First-principles data

Formula, Case, Functional, Remark, σ_max (total electron-impact ionization) [Å²]
gaseous AsH(NH2), name: amidohydridoarsenic, binary-encounter-Bethe (BEB) theory on Hartree-Fock orbitals with an ωB97M-V threshold, this method missed its lab check, 7.08